the gas-phase oxidative addition Co(CH2CHCH2)(CO)2 + CH4 → CoH(CH2CHCH2)(CH3)(CO)2 | ωB97X-D3(BJ) | q(Co) (Hirshfeld, reactant 1) -0.01 e | r(C-H) for the reacting bond of reactant 2 1.10 Å | Mayer's bond order for the reacting carbon-hydrogen bond in the second-listed reactant 1.00 | carbon partial charge in reactant 2 (Hirshfeld scheme) -0.17 e